Q: What does GW (G0W0 from PBEsol) give for Ca2Si in Fm-3m?
A: The calculated smallest direct gap is 1.174 eV.
Experiment gives Ca2Si (Pnma) a band gap of 0.9 eV (298 K).

Q: What does GGA-PBEsol give for ZnMgGe2O6 in R3 (under uniaxial strain of +0.8% in the [0001] direction)?
A: The calculated smallest direct gap is 3.012 eV.

Q: What does HSE06@PBE give for Ga2Al2PSb3 in Amm2 (external pressure of 1 GPa)?
A: The calculated smallest direct gap is 0.841 eV.

Q: What does LDA give for hexagonal GeSb4Te7 in P-3m1 (+1% uniaxial strain along [0001], other dimensions held) (remark: doubtful: the gap is so narrow that the bands may be crossed or inverted)?
A: The calculated smallest direct gap is 0.140 eV.

Q: What does GGA-PBE give for willemite-II Si3N4?
A: The calculated smallest direct gap is 4.218 eV.
Experimentally, Si3N4 (c (cubic), Fd-3m) has a band gap of 4.8 eV.

Task: estimate the HSE06@PBE result for Hf2CaPbO6 in Pmm2.
Answer: calculated smallest direct gap 4.841 eV

Task: estimate the PBE+D3(BJ) result for SnCs2Br3I3 in Fmm2 (biaxial ε∥ = +0.75%, (001) plane).
Answer: calculated smallest direct gap 0.578 eV
As measured, unstrained SnCs2Br3I3 (cubic, Fm-3m) has a band gap of 1.43 eV.

Task: estimate the HSE06@PBE result for Ga8Se5S3 in P3m1 (-4.5% biaxial strain in the (0001) plane, other dimensions held).
Answer: calculated smallest direct gap 2.692 eV